Computed values

When ordered Ta0.5Nb0.5N (Cm, monoclinic) is calculated with PW91, the calculated minimum direct energy gap is 0.742 eV.

When ordered Ga0.5Al0.5Sb (Cm, monoclinic) is calculated with PET-OMAD-S (machine-learned potential), the Hill-averaged shear modulus G_H is 26.45 GPa, the Young's modulus (Voigt–Reuss–Hill average) is 68.68 GPa, the VRH Poisson's ratio is 0.298, the polycrystalline P-wave velocity is 3.857 km/s, the speed of sound (shear waves, polycrystal) is 2.068 km/s and the Debye temperature (elastic) is 242.4 K.

We ran r2SCAN on BaSnO3 (Imma) (remark: doubtful: it includes the strain energy of another functional's geometry) and found that its ΔH_f is -2.53 eV atom⁻¹.

We ran GW (G0W0 from PBE) on Sc2Ge2O5 (P-3m1, trigonal) and found that its calculated minimum direct energy gap is 1.487 eV.